{"compound": "non-crystalline SiO2", "system": "one H2O molecule", "method": "transition-state theory on PBE0-D3(BJ) on r2SCAN+rVV10 geometries", "remark": "the same calculation in r2SCAN+rVV10 missed its lab check on average over such films; a learned potential made the glass; may hold only below about 10^5 Pa; uncertain by an order of magnitude or more; a real film may be far more permeable; in some cells what the saddle joins is unconfirmed, or the barrier is only a lower bound for its path, or the gas only turns or shifts at the saddle, or one of the path's saddles is unconfirmed, so the barrier may be too low, or the top is approximate, as no saddle converged, or a lower path may be missing", "median log10 gas permeability over 5 cells (mol·m⁻¹·s⁻¹·Pa⁻¹, dilute limit, 25 °C)": -20.3}